DFT results

crystal & case & functional & remark & height relative to the topmost heavy atom of the surface before adsorption [Å] \\
\hline
bare, unpassivated (101) surface of the anatase polymorph of TiO2 & F atom (bonded to Ti of the surface; F-surface Ti 1.77 Å) of reacted XeF2 (split into Xe (with no bond to the surface) and 2 × F (on Ti)), coverage 0.86 per nm² & r²SCAN+rVV10 & other products may be lower & 1.2 \\